Simulation summary

crystal & symmetry & system & method & remark & isotropic hyperfine constant a(²⁹Si) [MHz] & A_dip(²⁹Si) (A∥ = A_iso + 2A_dip) [MHz] \\
\hline
diamond cubic silicon & Fd3̄m & (Au_Si–Te_Si) defect complex, charge +1, spin 1, about C3v symmetry, nucleus: Si with 4 Si at 2.34 to 2.36 Å, 3.86 Å from the atom with the most spin, mean of 6 alike & PBEsol on HSE06 geometries & the ground state is unsure; the isotropic part lacks core polarization & -6.64 & -1.98 \\
4H-silicon carbide & - & (Ga_Si–Hᵢ) defect complex, 4H polytype, charge -1, spin 1/2, on the quasi-cubic site of Si, about Cs symmetry, nucleus: Si with 4 C at 1.87 to 1.91 Å and 1 H at 1.95 Å, 1.95 Å from the atom with the most spin, mean of 2 alike & r2SCAN on HSE06 geometries & this charge is never the stable one; the isotropic part lacks core polarization & -30.6 & 0.94 \\